a free-standing (-111) film of 8 cation layers cut from monoclinic (P21/c) ZrO2, with 4 H2O taken up on each face per 44 Å² cell by r2SCAN on r2SCAN+rVV10 geometries (remark: not checked against measurements) => E − E$_{ref}$ (ref.: bulk monoclinic P21/c with isolated H$_2$O at 0 K) -73.1 meV per cation